First-principles data

Formula & Space group & Method & Shear modulus [GPa] & Young's modulus [GPa] & Poisson ratio & Density [g/cm³] & Hydrostatic bulk modulus [GPa] & Universal anisotropy index \\
\hline
Ru5MgSc4 & P4/mmm, #123 & r²SCAN & 53.6 & 143 & 0.34 & 7.34 & 145 & 0.09 \\